Simulation summary

BiSbTe3 (P2/m), Cd on Sb's site, an ordered alloy; r2SCAN+rVV10 with HSE06 band edges + a hydrogenic model with r2SCAN's band mass (remark: an unsure finite-size correction; spin-orbit coupling matters here, and is left out; this method missed its lab check); acceptor level (0/−) above Ev: 0.00 eV; acceptor level (0/−) below Ec: 0.60 eV
C2H2* → 2 CH* on Co/Si-terminated CoSi2(110); optB88-vdW//rev-vdW-DF2 (remark: the same calculation in rev-vdW-DF2 missed its lab check); intrinsic activation energy of the surface step, from the adsorbed reactant: 1.72 eV; energy of the activated complex relative to the reactant in the gas phase: -0.83 eV